When KMgCl3 (space group Pnma) is calculated with r2SCAN meta-GGA, the shear modulus is 18 GPa and the Young's modulus is 45 GPa.
When F$_{4}$NaTi (space group Pbcn) is calculated with r²SCAN+U+rVV10, the shear modulus is 24 GPa and the Young's modulus is 63 GPa.
When AgGa$_{2}$ITe$_{3}$ (space group P1) is calculated with r2SCAN meta-GGA, the shear modulus is 13 GPa and the Young's modulus is 33 GPa.
We ran r2SCAN meta-GGA on O$_{12}$Sc$_{6}$Te (space group R$\bar{3}$) and found that its shear modulus is 85 GPa and its Young's modulus is 220 GPa.